[HSE06 on r²SCAN geometries] InGaZnO4 in the amorphous phase, O atom (bonded to 3 In and 1 Zn; 2.73 Å from the defect) at an O vacancy holding one H (charge +1; as H on metal; the missing O was bonded to 3 In; nearest metals In at 2.0 Å, In at 2.1 Å, In at 2.3 Å, Zn at 3.1 Å and In at 3.1 Å) (remark: such values missed their lab check; a learned potential made the glass): ¹⁷O quadrupole coupling constant (C_Q) = -2.31 MHz